First-principles data

## (110) B2 IrGa surface, 10.8 Å thick film
GGA-PBE results
⟨dNN⟩: 2.588 Å
film thickness t from the outermost nuclear positions: 9.101 Å
minimum atomic pair distance r_min: 2.531 Å

## (010) WMoGe2Si2 surface (Amm2), 7.0 Å thick film
GGA-PBE results
⟨dNN⟩: 2.558 Å
film thickness t from the outermost nuclear positions: 5.034 Å
minimum atomic pair distance r_min: 2.515 Å

## (11-20) ordered MgS0.5Se0.5 surface (P3m1), 6.2 Å thick film
GGA-PBE results
⟨dNN⟩: 2.452 Å
film thickness t from the outermost nuclear positions: 4.568 Å
minimum atomic pair distance r_min: 2.374 Å

## HfZrSe3Te (Pm), freestanding sheet, 1-layer-thick film
PBE+D3(BJ) results
⟨dNN⟩: 2.705 Å
thickness d from the bottommost to the topmost atom: 3.466 Å
a: 3.767 Å
unit cell dimension b: 6.556 Å

## W, slab model of the (111) surface, thickness ~7 Å, Ag replacing the outermost W atoms
GGA-PBEsol results
⟨dNN⟩: 2.615 Å
thickness d from the bottommost to the topmost atom: 6.469 Å
nearest-neighbor distance between a substituted site and the rest of the film: 2.769 Å

## K4ZnP2 (R-3m), (11-20) surface, 11.2 Å film
GGA-PBEsol results
⟨dNN⟩: 2.747 Å
film thickness t from the outermost nuclear positions: 8.502 Å
minimum atomic pair distance r_min: 2.193 Å

## (001) NaHg surface (Cmcm), 8.0 Å thick film
GGA-PBE results
⟨dNN⟩: 3.142 Å
film thickness t from the outermost nuclear positions: 5.610 Å
minimum atomic pair distance r_min: 3.037 Å

## Sn2SSe3 (Pm), sheet, 3 layers
PBE+D3(BJ) results
⟨dNN⟩: 2.662 Å
thickness d from the bottommost to the topmost atom: 15.20 Å
average interlayer distance d: 5.993 Å

## Cu4Al3 (R-3m), (11-20) surface, 5.4 Å film
GGA-PBEsol results
⟨dNN⟩: 2.473 Å
film thickness t from the outermost nuclear positions: 4.321 Å
minimum atomic pair distance r_min: 2.393 Å

## BeCd2SSe2 (Imm2), (010) surface, 12.3 Å film
GGA-PBE results
⟨dNN⟩: 2.351 Å
film thickness t from the outermost nuclear positions: 10.20 Å
minimum atomic pair distance r_min: 2.218 Å

## (110) InN surface (F-43m), 10.6 Å thick film
GGA-PBEsol results
⟨dNN⟩: 2.117 Å
film thickness t from the outermost nuclear positions: 8.919 Å
minimum atomic pair distance r_min: 2.058 Å

## (110) Pt surface (Fm-3m), 8.4 Å thick film
GGA-PBE results
⟨dNN⟩: 2.712 Å
film thickness t from the outermost nuclear positions: 6.778 Å
minimum atomic pair distance r_min: 2.706 Å

## (110) TiTaRu2 surface (P4/mmm), 6.5 Å thick film
GGA-PBEsol results
⟨dNN⟩: 2.628 Å
film thickness t from the outermost nuclear positions: 4.438 Å
minimum atomic pair distance r_min: 2.579 Å

## TiPtSi2 (P21/m), (010) surface, 7.4 Å film
GGA-PBEsol results
⟨dNN⟩: 2.455 Å
film thickness t from the outermost nuclear positions: 5.921 Å
minimum atomic pair distance r_min: 2.384 Å

## (11-20) Li2SnN2 surface (P-3m1), 4.9 Å thick film
GGA-PBEsol results
⟨dNN⟩: 2.066 Å
film thickness t from the outermost nuclear positions: 3.661 Å
minimum atomic pair distance r_min: 1.992 Å

## (110) NbBi surface (I41md), 5.5 Å thick film
GGA-PBE results
⟨dNN⟩: 2.787 Å
film thickness t from the outermost nuclear positions: 4.179 Å
minimum atomic pair distance r_min: 2.587 Å